Computed values

| Formula | Space group | System | Method | Result |
|---|---|---|---|---|
| Na2Ba2UO2S4 | P-1 | self-trapped hole | DFT (r2SCAN) | E<sub>trap</sub> 0.33 eV; level position above the VBM 0.96 eV; distortion energy E<sub>dist</sub> 0.63 eV |
| CoPO3F·3H2O | P-1 | (101) surface, ending in 2 H (out of OH2) over O, FH, O (out of OH2) and OH | r2SCAN+U+rVV10 | surface energy γ 0.39 J m⁻² |
| monoclinic ordered SrSe<sub>0.25</sub>S<sub>0.75</sub> | C2/m, no. 12 | N incorporated on the Se sublattice | r2SCAN+rVV10 with HSE06 band edges | full width at half maximum of the emission band at 300 K for electron capture at charge 0 0.46 eV |
| tetragonal ordered Mg<sub>0.5</sub>Zn<sub>0.5</sub>Ir<sub>2</sub>Ga | P4/mmm, no. 123 | (101)-oriented surface, half a layer of MgZn termination above 2 Ir | DFT (r2SCAN) | surface relaxation Δz of the outer Zn atoms (relative to the slab center, outward positive) -0.09 Å; surface relaxation Δz of the outer Mg atoms (relative to the slab center, outward positive) 0.04 Å |